GGA-PBEsol gives Nb₂Pd₃ (space group Immm, no. 71) a θD from the mean sound velocity of 369.6 K.

rVV10 predicts that SiTe (space group Cmc2₁, no. 36) has a minimum optical phonon frequency ω_min at the Γ point (imaginary modes negative) of 56.63 cm^-1.

HSE gives GaAlN₂ (space group Pmn2₁, no. 31) a calculated Eg^dir of 4.291 eV.

HISS predicts that PtAu5 (space group Cmmm) (-3.6% biaxial strain in the (100) plane) has an atomic volume of 17 Å³ per atom.

BEEF-vdW predicts that Hf₃GeO₈ (space group Pmmm, no. 47) has an atomic volume of 12 Å³ per atom.

r²SCAN gives TlZrS₂Cl (space group P2₁/m, no. 11) (remark: doubtful) a harmonic average of the effective mass of holes over crystal directions of 0.705 m_0.

GGA-PBEsol gives Ga₄Se₃S₅ (space group P1, no. 1) a speed of sound (longitudinal, polycrystalline) of 3.393 km/s, a vt (polycrystal) of 2.042 km/s and a θD from the mean sound velocity of 238.3 K.

GGA-PBEsol predicts that MgMoRuIr (space group F-43m, no. 216) (lattice fixed to that of MgTaRuIr) has a net magnetic moment μ of 0.0 μ_B/atom.

GGA-PBEsol predicts that In₂PbBr₆ (space group R3, no. 146) has a single-crystal elastic constant C13 of 7.25 GPa, a single-crystal elastic constant C33 of 17.29 GPa, a single-crystal elastic constant C44 of 6.61 GPa, a Poisson's ratio (Hill) of 0.329, a speed of sound (longitudinal, polycrystalline) of 1.746 km/s and a vt (polycrystal) of 0.882 km/s.

GGA-PBEsol predicts that MgZrPd₂ (space group P4/mmm, no. 123) has a cell length a of 3.050 angstrom, a c of 7.177 angstrom, a mass density of 8.165 g/cm3 and a nearest-neighbor distance averaged over all atoms of 2.777 angstrom.

DFT-LDA predicts that VPdSb (space group F-43m, no. 216) (under an applied pressure of 2.5 GPa) (remark: without LO-TO splitting) has a highest phonon wavenumber at q = 0 (without LO–TO splitting) of 201 cm^-1.

HSE gives Ti₂HfZn (space group I4/mmm, no. 139) (lattice fixed to that of Ti₂NbZn) a near-Fermi-level density of states (DOS, window half-width ≈ 0.2 eV) of 0.639 states/eV per atom and an avg. Fermi velocity vF of 2.856 10⁵ m/s.